First-principles data

* triclinic C<sub>9</sub>H<sub>10</sub>ClCuNO<sub>3</sub>P (P-1): r2SCAN+rVV10 average atomic basin volume of chlorine from Bader analysis 27.9 Å^3
* monoclinic C<sub>15</sub>H<sub>7</sub>NO<sub>3</sub> (P2<sub>1</sub>): r2SCAN+rVV10 average atomic basin volume of carbon from Bader analysis 9.4 Å^3, average atomic basin volume of hydrogen from Bader analysis 5.5 Å^3, average atomic basin volume of oxygen from Bader analysis 18.0 Å^3, average atomic basin volume of nitrogen from Bader analysis 14.0 Å^3
* NaLi2SbCl8 (P-1): r2SCAN+rVV10 average atomic basin volume of sodium from Bader analysis 9.5 Å^3, average atomic basin volume of lithium from Bader analysis 3.6 Å^3, average atomic basin volume of antimony from Bader analysis 12.3 Å^3, average atomic basin volume of chlorine from Bader analysis 32.8 Å^3
* tetragonal RbBaNpS<sub>4</sub> (I4mm): r2SCAN+rVV10 average atomic basin volume of rubidium from Bader analysis 28.1 Å^3, average atomic basin volume of barium from Bader analysis 29.8 Å^3, average atomic basin volume of neptunium from Bader analysis 17.5 Å^3, average atomic basin volume of sulfur from Bader analysis 34.0 Å^3
* tetragonal ScFeRh<sub>4</sub>Ga<sub>2</sub> (P4/mmm): r2SCAN average atomic basin volume of scandium from Bader analysis 9.2 Å^3, average atomic basin volume of iron from Bader analysis 10.2 Å^3, average atomic basin volume of rhodium from Bader analysis 17.3 Å^3, average atomic basin volume of gallium from Bader analysis 12.0 Å^3
* tetragonal Cu<sub>2</sub>MgSbS<sub>4</sub> (I-42m): r2SCAN average atomic basin volume of copper from Bader analysis 14.1 Å^3, average atomic basin volume of magnesium from Bader analysis 6.4 Å^3, average atomic basin volume of antimony from Bader analysis 23.6 Å^3, average atomic basin volume of sulfur from Bader analysis 28.0 Å^3
* trigonal RbInGa<sub>2</sub>I<sub>8</sub> (P-3): r2SCAN+rVV10 average atomic basin volume of rubidium from Bader analysis 35.5 Å^3, average atomic basin volume of indium from Bader analysis 32.4 Å^3, average atomic basin volume of gallium from Bader analysis 15.4 Å^3, average atomic basin volume of iodine from Bader analysis 52.2 Å^3
* NiAs-type CrSe (P6<sub>3</sub>/mmc): r2SCAN average atomic basin volume of chromium from Bader analysis 12.2 Å^3, average atomic basin volume of selenium from Bader analysis 26.3 Å^3